Within DFT (r2SCAN), CaIn2Ge2 (P-3m1) (remark: metallic, and in good metals electrons carry most of the heat) is found to have a carrier thermal conductivity LσT at 300 K calculated with PBEsol of 18 W/m·K, a B/G ratio of 1.67, a longitudinal sound velocity of 4.09 km s⁻¹, a transverse speed of sound of 2.36 km s⁻¹, a mean sound speed of 2.62 km s⁻¹, a θ_D of 267 K and an amorphous limit of the lattice thermal conductivity of 0.57 W/m·K.

MoNiAs (P-62m) was studied in DFT (r2SCAN) (remark: metallic, and in good metals electrons carry most of the heat), where its Wiedemann–Franz electronic thermal conductivity at 300 K equals 6.8 W/m·K, its B/G ratio equals 2.73, its longitudinal sound velocity equals 5.92 km s⁻¹, its transverse speed of sound equals 2.94 km s⁻¹, its mean sound speed equals 3.29 km s⁻¹, its θ_D equals 413 K and its amorphous limit of the lattice thermal conductivity equals 1.2 W/m·K.

Within DFT (r2SCAN), Ta4AlC3 MAX phase (remark: metallic, and in good metals electrons carry most of the heat) is found to have a Wiedemann–Franz electronic thermal conductivity at 300 K of 15 W/m·K, a B/G ratio of 1.59, a longitudinal sound velocity of 6.00 km s⁻¹, a transverse speed of sound of 3.51 km s⁻¹, a mean sound speed of 3.89 km s⁻¹, a θ_D of 496 K and an amorphous limit of the lattice thermal conductivity of 1.3 W/m·K. As measured, Ta4AlC3 (P63/mmc) has a transverse speed of sound of 3150 m/s, or 3.15 km/s (β).

titanium tantalum aluminum carbide (TiTaAlC) (No. 187) was studied in DFT (r2SCAN) (remark: metallic, and in good metals electrons carry most of the heat), where its Wiedemann–Franz electronic thermal conductivity at 300 K equals 35 W/m·K, its B/G ratio equals 1.35, its longitudinal sound velocity equals 6.69 km s⁻¹, its transverse speed of sound equals 4.09 km s⁻¹, its mean sound speed equals 4.51 km s⁻¹, its θ_D equals 557 K and its amorphous limit of the lattice thermal conductivity equals 1.4 W/m·K.

α-Ta5Si3 was studied in DFT (r2SCAN) (remark: metallic, and in good metals electrons carry most of the heat), where its Wiedemann–Franz electronic thermal conductivity at 300 K equals 9.9 W/m·K, its B/G ratio equals 1.58, its longitudinal sound velocity equals 5.72 km s⁻¹, its transverse speed of sound equals 3.35 km s⁻¹, its mean sound speed equals 3.71 km s⁻¹, its θ_D equals 440 K and its amorphous limit of the lattice thermal conductivity equals 1.1 W/m·K.

Within DFT (r2SCAN), Nb4ZnGeC2 (No. 187) (remark: metallic, and in good metals electrons carry most of the heat) is found to have a Wiedemann–Franz electronic thermal conductivity at 300 K of 8.7 W/m·K, a B/G ratio of 1.95, a longitudinal sound velocity of 6.30 km s⁻¹, a transverse speed of sound of 3.48 km s⁻¹, a mean sound speed of 3.87 km s⁻¹, a θ_D of 473 K and an amorphous limit of the lattice thermal conductivity of 1.2 W/m·K.

titanium niobium boride (TiNbB4) (No. 71) was studied in DFT (r2SCAN) (remark: metallic, and in good metals electrons carry most of the heat), where its Wiedemann–Franz electronic thermal conductivity at 300 K equals 120 W/m·K, its B/G ratio equals 1.13, its longitudinal sound velocity equals 10.3 km s⁻¹, its transverse speed of sound equals 6.56 km s⁻¹, its mean sound speed equals 7.21 km s⁻¹, its θ_D equals 1037 K and its amorphous limit of the lattice thermal conductivity equals 3.0 W/m·K.

Within DFT (r2SCAN), scandium arsenide (Sc2As) (No. 129) (remark: metallic, and in good metals electrons carry most of the heat) is found to have a Wiedemann–Franz electronic thermal conductivity at 300 K of 17 W/m·K, a B/G ratio of 1.43, a longitudinal sound velocity of 6.13 km s⁻¹, a transverse speed of sound of 3.69 km s⁻¹, a mean sound speed of 4.08 km s⁻¹, a θ_D of 448 K and an amorphous limit of the lattice thermal conductivity of 1.0 W/m·K.

Within DFT (r2SCAN), the Ta-Nb-Ni compound TaNbNi (No. 69) (remark: metallic, and in good metals electrons carry most of the heat) is found to have a Wiedemann–Franz electronic thermal conductivity at 300 K of 14 W/m·K, a B/G ratio of 2.70, a longitudinal sound velocity of 5.24 km s⁻¹, a transverse speed of sound of 2.61 km s⁻¹, a mean sound speed of 2.93 km s⁻¹, a θ_D of 349 K and an amorphous limit of the lattice thermal conductivity of 0.93 W/m·K.

Within DFT (r2SCAN), barium rhodium silicide (BaRh6Si4) (No. 187) (remark: metallic, and in good metals electrons carry most of the heat) is found to have a Wiedemann–Franz electronic thermal conductivity at 300 K of 26 W/m·K, a B/G ratio of 2.22, a longitudinal sound velocity of 5.88 km s⁻¹, a transverse speed of sound of 3.12 km s⁻¹, a mean sound speed of 3.49 km s⁻¹, a θ_D of 420 K and an amorphous limit of the lattice thermal conductivity of 1.1 W/m·K.

the Dy-Re compound DyRe2 (No. 194) was studied in DFT (r2SCAN) (remark: metallic, and in good metals electrons carry most of the heat), where its Wiedemann–Franz electronic thermal conductivity at 300 K equals 14 W/m·K, its B/G ratio equals 4.15, its longitudinal sound velocity equals 4.22 km s⁻¹, its transverse speed of sound equals 1.80 km s⁻¹, its mean sound speed equals 2.04 km s⁻¹, its θ_D equals 230 K and its amorphous limit of the lattice thermal conductivity equals 0.62 W/m·K.

Within DFT (r2SCAN), the Pt-Zn-Ga compound Pt2ZnGa2 (No. 164) (remark: metallic, and in good metals electrons carry most of the heat) is found to have a carrier thermal conductivity LσT at 300 K calculated with PBEsol of 69 W/m·K, a B/G ratio of 3.26, a longitudinal sound velocity of 4.23 km s⁻¹, a transverse speed of sound of 1.97 km s⁻¹, a mean sound speed of 2.22 km s⁻¹, a θ_D of 262 K and an amorphous limit of the lattice thermal conductivity of 0.71 W/m·K.